DFT results

crystal, symmetry, case, functional, remark, result
ZnCaSbH(11-20), "R3m, no. 160", 4.3 Å film, DFT-HSE06, -, slab thickness d between the centres of the outermost atoms 2.916 Å; min. internuclear distance 1.683 Å
YH₂Cl(11-20), "P6/mmm, no. 191", 3.8 Å film, DFT-r2SCAN, -, slab thickness d between the centres of the outermost atoms 2.235 Å; min. internuclear distance 2.091 Å
heterogenite (HCoO₂), "R-3m, no. 166", "(11-20) face, 11.4 Å film", DFT-r2SCAN, -, slab thickness d between the centres of the outermost atoms 10.04 Å; min. internuclear distance 1.176 Å
Sc2CrH6, Fm-3m, "(111) surface, 7.5 Å film", DFT-HSE06, -, slab thickness d between the centres of the outermost atoms 5.733 Å; min. internuclear distance 1.683 Å
BaH₄O₂Br₂(001), "C2/c, no. 15", 3.8 Å film, DFT-HSE06, -, slab thickness d between the centres of the outermost atoms 3.388 Å; min. internuclear distance 0.964 Å
B2 AuSc(110), -, 19.0 Å film, DFT-r2SCAN, -, slab thickness d between the centres of the outermost atoms 16.90 Å
AcHO₂(100), "P2₁/m, no. 11", 4.3 Å film, DFT-HSE06, -, slab thickness d between the centres of the outermost atoms 4.103 Å; min. internuclear distance 0.959 Å
H₂V₂O₅(100), "C2/m, no. 12", 6.0 Å film, DFT-r2SCAN, -, slab thickness d between the centres of the outermost atoms 4.757 Å; min. internuclear distance 1.002 Å
NaRaIrH6, F-43m, "(110) surface, 5.6 Å film", DFT-HSE06, -, slab thickness d between the centres of the outermost atoms 4.593 Å; min. internuclear distance 1.651 Å
LuH₂O₂Cl(010), "P2₁/m, no. 11", 3.5 Å film, DFT-HSE06, -, slab thickness d between the centres of the outermost atoms 4.256 Å; min. internuclear distance 0.956 Å
CuKH₂(110), "C2/m, no. 12", 4.2 Å film, DFT-PBEsol, -, slab thickness d between the centres of the outermost atoms 3.160 Å; min. internuclear distance 1.538 Å
Li₂HCl(11-20), "R-3m, no. 166", 5.0 Å film, DFT-r2SCAN, -, slab thickness d between the centres of the outermost atoms 3.746 Å
In₂Ag₂Ba(100), "P4/nmm, no. 129", 4.8 Å film, DFT-r2SCAN, "doubtful: the cells may differ in a second way, such as a distortion that only some of them made, so their differences needn't come from the stated change", slab thickness d between the centres of the outermost atoms 2.739 Å
potassium hydrosulfide (KHS), "Pmc2₁, no. 26", "(110) face, 4.1 Å film", DFT-PBEsol, -, slab thickness d between the centres of the outermost atoms 2.864 Å; min. internuclear distance 1.354 Å
YHOS, P21/m, "(010) surface, 3.9 Å film", DFT-HSE06, -, slab thickness d between the centres of the outermost atoms 4.104 Å; min. internuclear distance 0.957 Å
HgLi₂HF₆(100), "C2/m, no. 12", 8.4 Å film, DFT-r2SCAN, -, slab thickness d between the centres of the outermost atoms 7.239 Å; min. internuclear distance 1.062 Å